First-principles data

With G₀W₀@r2SCAN, we obtain for IrTeCl (space group P6_3mc) (start: r²SCAN) a lowest direct r2SCAN+G0W0 bandgap of 2.44 eV and a ΔEg (direct minus fundamental, G0W0 from r²SCAN) of 0.27 eV.

Calculations on lithium technetium oxide (Li8Tc6O25) (space group P1) with G₀W₀@r2SCAN yield a lowest direct r2SCAN+G0W0 bandgap of 3.95 eV and a ΔEg (direct minus fundamental, G0W0 from r²SCAN) of 0.00 eV.

With G₀W₀@r2SCAN, we obtain for BeO2H2 (space group C2) (start: r²SCAN) a lowest direct r2SCAN+G0W0 bandgap of 9.06 eV and a ΔEg (direct minus fundamental, G0W0 from r²SCAN) of 0.00 eV.

When ZnSe (F-43m) is measured, the band gap is 2.67 eV (300 K, direct). With G₀W₀@r2SCAN, we obtain for zinc-blende ZnSe (space group F-43m) a lowest direct r2SCAN+G0W0 bandgap of 2.83 eV and a ΔEg (direct minus fundamental, G0W0 from r²SCAN) of 0.00 eV.

Calculations on 3R-MoS2 (space group R3m) with G₀W₀@r2SCAN yield a lowest direct r2SCAN+G0W0 bandgap of 2.11 eV and a ΔEg (direct minus fundamental, G0W0 from r²SCAN) of 0.71 eV.

With G₀W₀@r2SCAN, we obtain for lithium zinc phosphide (LiZnP) (space group F-43m) (start: r²SCAN) a lowest direct r2SCAN+G0W0 bandgap of 2.75 eV and a ΔEg (direct minus fundamental, G0W0 from r²SCAN) of 0.62 eV.

With G₀W₀@r2SCAN, we obtain for CrVO4-type AlPO4 a lowest direct r2SCAN+G0W0 bandgap of 9.13 eV and a ΔEg (direct minus fundamental, G0W0 from r²SCAN) of 0.10 eV.

With G₀W₀@r2SCAN, we obtain for TlLiPo (space group Pnma) (start: r²SCAN) a lowest direct r2SCAN+G0W0 bandgap of 1.48 eV and a ΔEg (direct minus fundamental, G0W0 from r²SCAN) of 0.36 eV.